r2SCAN meta-GGA run on NaNbO2F2 (space group P21/c) finished: calculated density = 3.88 g cm⁻³, formation energy ΔE_cp relative to the most competing phases = -28 meV/atom, cohesion energy = 5.58 eV atom⁻¹
r²SCAN+rVV10 run on Cs2HgCdBr6 (space group P-3m1) finished: calculated density = 5.18 g cm⁻³, formation energy ΔE_cp relative to the most competing phases = 6 meV/atom, cohesion energy = 2.59 eV atom⁻¹
r²SCAN+rVV10 run on KGeP (space group R3m) finished: calculated density = 3.18 g cm⁻³, formation energy ΔE_cp relative to the most competing phases = 27 meV/atom, cohesion energy = 3.23 eV atom⁻¹
r²SCAN+rVV10 run on Sr2Y5As5 (space group I4/mmm) finished: calculated density = 4.68 g cm⁻³, formation energy ΔE_cp relative to the most competing phases = 25 meV/atom, cohesion energy = 4.91 eV atom⁻¹, total density of states (TDOS) at E_F = 0.22 per eV per atom
r²SCAN+rVV10 run on RbGaSiF6 (space group F-43m) finished: calculated density = 3.64 g cm⁻³, formation energy ΔE_cp relative to the most competing phases = 70 meV/atom, cohesion energy = 4.60 eV atom⁻¹
r2SCAN meta-GGA run on TmPt2Si2 (space group I4/mmm) finished: calculated density = 12.16 g cm⁻³, formation energy ΔE_cp relative to the most competing phases = 63 meV/atom, total density of states (TDOS) at E_F = 0.53 per eV per atom
r²SCAN+D4 run on ScHO (space group P21/c) finished: calculated density = 3.13 g cm⁻³, formation energy ΔE_cp relative to the most competing phases = 60 meV/atom
r²SCAN+rVV10 run on Rb2Ba4O (space group C222) finished: calculated density = 2.70 g cm⁻³, formation energy ΔE_cp relative to the most competing phases = 41 meV/atom, cohesion energy = 2.68 eV atom⁻¹, total density of states (TDOS) at E_F = 0.74 per eV per atom